β-Si3N4, Bi_Si defect, charge -2, spin 1/2, about Cs symmetry, nucleus: Si with 4 N at 1.71 to 1.74 Å, 5.66 Å from the atom with the most spin, mean of 2 alike by DFT-HSE06 (remark: the isotropic part lacks core polarization) -> isotropic HFCC of ²⁹Si -3.42 MHz, anisotropic ²⁹Si hyperfine constant b (A∥ = a + 2b) -0.18 MHz
4H-SiC [P63mc, hexagonal], complex formed by vanadium replacing silicon and a carbon vacancy, 4H polytype, charge 0, spin 1/2, on the hexagonal site of C and the hexagonal site of Si, about Cs symmetry, nucleus: Si with 4 C at 1.87 to 1.89 Å, 5.17 Å from the atom with the most spin, mean of 2 alike by r2SCAN on HSE06 geometries (remark: the isotropic part lacks core polarization) -> isotropic HFCC of ²⁹Si 14.1 MHz, anisotropic ²⁹Si hyperfine constant b (A∥ = a + 2b) 1.09 MHz